DFT results

Q: What does r²SCAN give for Ti7Mn8In (Pm-3m)?
A: The formation energy is -0.12 eV/atom.

Task: estimate the r2SCAN+rVV10 result for Al4As2Se3 (P1).
Answer: formation energy -0.81 eV/atom

Task: estimate the r²SCAN result for cubic Mn3Ac2O9 (I23).
Answer: formation energy -2.71 eV/atom

Q: What does r²SCAN give for trigonal Rh3ScO6 (P-3m1)?
A: The formation energy is -1.40 eV/atom.

Task: estimate the HSE06+D3 result for triclinic MoV2O7 (P-1).
Answer: formation energy -2.23 eV/atom

Task: estimate the r2SCAN+rVV10 result for monoclinic SnZrBi2S6 (Cm).
Answer: formation energy -0.84 eV/atom

Task: estimate the r²SCAN result for tetragonal Mn2SrGe (P4/nmm).
Answer: formation energy -0.39 eV/atom

Task: estimate the r2SCAN+rVV10 result for Pb2O3 (P21/c).
Answer: formation energy -1.15 eV/atom
In experiments on it, the formation enthalpy is -491.7 kJ/mol, or -1.019 eV/atom (298 K).

Task: estimate the r²SCAN result for monoclinic PtSrSe2 (P2_1/c).
Answer: formation energy -1.27 eV/atom

Q: What does r²SCAN give for orthorhombic Ga2Mo4Ti (Pmm2)?
A: The formation energy is -0.27 eV/atom.

Q: What does r²SCAN give for Cu2WO6 (Pc)?
A: The formation energy is -1.28 eV/atom.

Q: What does r2SCAN+rVV10 give for NaIn3Al4Se8 (P1)?
A: The formation energy is -0.89 eV/atom.

Q: What does r2SCAN+rVV10 give for Ru3AlSb4 (R-3m)?
A: The formation energy is -0.13 eV/atom.

Q: What does r²SCAN give for InTiN2 (R-3m)?
A: The formation energy is -0.66 eV/atom.

Q: What does r2SCAN+rVV10 give for triclinic In2FeSiSe6 (P1)?
A: The formation energy is -0.52 eV/atom.

Q: What does r²SCAN give for MgB2O4 (P-42m)?
A: The formation energy is -2.52 eV/atom.

Task: estimate the r2SCAN+U result for monoclinic MoMn2O6 (C2/c).
Answer: formation energy -1.91 eV/atom

Task: estimate the r2SCAN+U result for rhombohedral Na9Fe4Mo5O28P (R3m).
Answer: formation energy -2.03 eV/atom

Task: estimate the r²SCAN result for monoclinic Ti5NiMg2N8 (C2/m).
Answer: formation energy -1.49 eV/atom

Task: estimate the r²SCAN result for cubic calcium zirconium hexafluoride.
Answer: formation energy -4.11 eV/atom

Task: estimate the r²SCAN result for Na4CdOF4 (I4/mmm).
Answer: formation energy -2.62 eV/atom

Task: estimate the r²SCAN result for Y2MoN3 (P21/m).
Answer: formation energy -1.47 eV/atom

Task: estimate the r2SCANh result for tetragonal ScCa4O4N (I4/mmm).
Answer: formation energy -2.94 eV/atom

Q: What does r2SCAN+U give for tetragonal Ti2FeO6 (P4_2/mnm)?
A: The formation energy is -2.58 eV/atom.

Task: estimate the r2SCAN+rVV10 result for trigonal Bi2PdMn2 (P3m1).
Answer: formation energy -0.18 eV/atom

Task: estimate the r2SCAN+rVV10 result for monoclinic Nb2GaAgS5 (P2_1/m).
Answer: formation energy -0.75 eV/atom

Task: estimate the r²SCAN result for orthorhombic Mn3BaS4 (Pnma).
Answer: formation energy -1.34 eV/atom

Q: What does r²SCAN give for Ba2TiSiP4 (P-4m2)?
A: The formation energy is -0.83 eV/atom.

Task: estimate the r2SCAN+rVV10 result for Sc2SbTe5 (P2/m).
Answer: formation energy -0.92 eV/atom

Q: What does r²SCAN give for tetragonal Os2V (I4_1/amd)?
A: The formation energy is -0.13 eV/atom.

Q: What does r²SCAN give for K2NiF4-type calcium orthosilicate?
A: The formation energy is -3.17 eV/atom.
As measured, Ca2SiO4 (β, P21/c) has a formation enthalpy of -551.5 kcal/mol, or -3.416 eV/atom (298 K).

Task: estimate the r²SCAN result for Lu3O4 (P-1).
Answer: formation energy -3.62 eV/atom